Computed values

crystal	space group	functional	volume [Å³/atom]
RbKCuVSe$_4$	P2/c	r2SCAN+rVV10	26.9
Cd$_{16}$PdTe$_{16}$	I$\bar{4}$3m	r²SCAN	34.3
Co$_2$MnN$_3$	Cc	r²SCAN	10.0
Bi3Sb5O12	I-43m	r2SCAN+rVV10	16.5